Compound	Case	Functional	Remark	Formation energy with EF at the electrode Fermi level, relative to O2 molecules [eV]	Scavenging energy for moving this site's O to an interstitial site inside the electrode (negative = favourable) [eV]	ΔE(O: this site → nearer interface), negative if favorable [eV]
an O vacancy in a stack of amorphous SiO2 between Mo(110) electrodes with 1.8 more O per nm²	9.2 Å from the electrode's outer plane at interface 1, in the amorphous SiO2, at a site bonded to 2 Si, 8.9×10¹³ per cm²	HSE	one site in one model; includes a wider rearrangement of the stack; not checked against measurements	6.29	5.68	2.33